First-principles data

Compound, Symmetry, Case, Theory, Remark, Result
ZnNiRuHf, Pmmm, "substitutional Fe impurity at the Ni site, 1 out of 8", DFT (r2SCAN), -, electronic DOS in a window of about ±0.4 eV centered on the Fermi energy 0.293 states/eV per atom; degree of spin polarisation around E_F -18.09 %; total spin moment per cell 1.777 Bohr magnetons; largest local spin magnetic moment μ_spin 2.313 Bohr magnetons
Co₄FeZr, F-43m, "neutral vacancy on the Fe sublattice, 24-atom supercell", hybrid DFT (HSE06), -, electronic DOS in a window of about ±0.4 eV centered on the Fermi energy 0.445 states/eV per atom; degree of spin polarisation around E_F -27.11 %; total spin moment per cell 35.63 Bohr magnetons; largest local spin magnetic moment μ_spin 3.451 Bohr magnetons
Cs2TcBr4I2, I4/mmm, "neutral Tc vacancy, 36-atom cell", HSEsol, "doubtful: the run may have ended in a false, metastable or unconverged electronic or spin state", electronic DOS in a window of about ±0.4 eV centered on the Fermi energy 0.434 states/eV per atom
GaAg₁₄Ge, Amm2, -, DFT (r2SCAN), -, electronic DOS in a window of about ±0.4 eV centered on the Fermi energy 0.275 states/eV per atom
Mg3Y3PdGa2, P31m, "neutral Pd-on-Ga antisite, 27-atom cell", hybrid DFT (HSE06), -, electronic DOS in a window of about ±0.4 eV centered on the Fermi energy 0.600 states/eV per atom
Chevrel-phase Mo₆YS₈, -, "neutral antisite Y on the Mo sublattice, 30-atom supercell", DFT (PBEsol), "doubtful: the average over energy may be far from the value at the Fermi level itself, and can even change the other way", electronic DOS in a window of about ±0.4 eV centered on the Fermi energy 0.288 states/eV per atom
SnZnMg, Cmc2₁, "substitutional Li impurity at the Zn site, 1 out of 8", DFT (PBEsol), -, electronic DOS in a window of about ±0.4 eV centered on the Fermi energy 0.260 states/eV per atom
PdCu₂GeSe₄, I-42m, "substitutional As impurity at the Se site, 1 out of 16", hybrid DFT (HSE06), "doubtful: the cells may differ in a second way, such as a distortion that only some of them made, so their differences needn't come from the stated change", electronic DOS in a window of about ±0.4 eV centered on the Fermi energy 0.239 states/eV per atom
HfNiP₂, P4/nmm, -, hybrid DFT (HSE06), "doubtful: the average over energy may be far from the value at the Fermi level itself, and can even change the other way", electronic DOS in a window of about ±0.4 eV centered on the Fermi energy 0.260 states/eV per atom
NbHf₂CN₂, I4mm, -, DFT (r2SCAN), -, electronic DOS in a window of about ±0.4 eV centered on the Fermi energy 0.306 states/eV per atom
AlGaAs₂, Cm, "neutral antisite As on the Ga sublattice, 40-atom supercell", DFT (r2SCAN), -, electronic DOS in a window of about ±0.4 eV centered on the Fermi energy 0.329 states/eV per atom
Cu₃Pt₂Sc₃, P-62m, -, OFR2, -, electronic DOS in a window of about ±0.4 eV centered on the Fermi energy 0.676 states/eV per atom